DFT results

With r²SCAN, we obtain for Ta2Co2Rh in P4/mbm a reflectance (450 nm) of 52 %, a reflectance (550 nm) of 51 %, a reflectance (633 nm) of 54 % and a reflectance (650 nm) of 55 %.
With r²SCAN, we obtain for Mg5CuIn4 in P4/mmm a reflectance (450 nm) of 79 %, a reflectance (550 nm) of 84 %, a reflectance (633 nm) of 85 % and a reflectance (650 nm) of 85 %.
With r²SCAN, we obtain for BaRhGe in P21/c a reflectance (450 nm) of 43 %, a reflectance (550 nm) of 41 %, a reflectance (633 nm) of 44 % and a reflectance (650 nm) of 45 %.
Calculations on Ti3MoGa in Cmcm with r²SCAN yield a reflectance (450 nm) of 56 %, a reflectance (550 nm) of 58 %, a reflectance (633 nm) of 59 % and a reflectance (650 nm) of 60 %.
Calculations on Sc5CS4 in I4/m with r²SCAN yield a reflectance (450 nm) of 24 %, a reflectance (550 nm) of 13 %, a reflectance (633 nm) of 18 % and a reflectance (650 nm) of 20 %.
Calculations on Pd3RhTe2 in Ibam with r²SCAN yield a reflectance (450 nm) of 45 %, a reflectance (550 nm) of 50 %, a reflectance (633 nm) of 58 % and a reflectance (650 nm) of 59 %.
With r²SCAN, we obtain for Y6MgZn2 in Immm a reflectance (450 nm) of 52 %, a reflectance (550 nm) of 50 %, a reflectance (633 nm) of 60 % and a reflectance (650 nm) of 61 %.
Calculations on LaScPt2 in Amm2 with r²SCAN yield a reflectance (450 nm) of 43 %, a reflectance (550 nm) of 47 %, a reflectance (633 nm) of 45 % and a reflectance (650 nm) of 45 %.
Calculations on ScPdAs in Pnma with r²SCAN yield a reflectance (450 nm) of 49 %, a reflectance (550 nm) of 52 %, a reflectance (633 nm) of 52 % and a reflectance (650 nm) of 52 %.
With r²SCAN, we obtain for Ir3ZnB2 in Pmma a reflectance (450 nm) of 44 %, a reflectance (550 nm) of 45 %, a reflectance (633 nm) of 45 % and a reflectance (650 nm) of 45 %.
Calculations on Y5AuGa4 in P4/mmm with r²SCAN yield a reflectance (450 nm) of 60 %, a reflectance (550 nm) of 60 %, a reflectance (633 nm) of 60 % and a reflectance (650 nm) of 60 %.
Calculations on Hf3IrAl3Ge2 in P-62m with r²SCAN yield a reflectance (450 nm) of 45 %, a reflectance (550 nm) of 55 %, a reflectance (633 nm) of 54 % and a reflectance (650 nm) of 53 %.
With r²SCAN, we obtain for MgNi6Zn6 in Immm a reflectance (450 nm) of 46 %, a reflectance (550 nm) of 56 %, a reflectance (633 nm) of 66 % and a reflectance (650 nm) of 68 %.
With r²SCAN, we obtain for W a reflectance (450 nm) of 52 %, a reflectance (550 nm) of 56 %, a reflectance (633 nm) of 54 % and a reflectance (650 nm) of 54 %.
Calculations on Mg6Cu2Ag in Immm with r²SCAN yield a reflectance (450 nm) of 82 %, a reflectance (550 nm) of 84 %, a reflectance (633 nm) of 84 % and a reflectance (650 nm) of 85 %.
With r²SCAN, we obtain for Pd2Pt2Zn in Immm a reflectance (450 nm) of 61 %, a reflectance (550 nm) of 66 %, a reflectance (633 nm) of 70 % and a reflectance (650 nm) of 71 %.